First-principles data

With r²SCAN, we obtain for Na1 Sb3 Te2 [P-3m1] a bulk modulus of 37 GPa.
Calculations on Be1 N4 Si2 Zn1 [I-4] with r2SCAN with the gap of HSE06, with independent particles yield a largest principal refractive index in the long-wavelength limit of 2.09 and a WDD single-effective-oscillator energy Eo of 10.4 eV.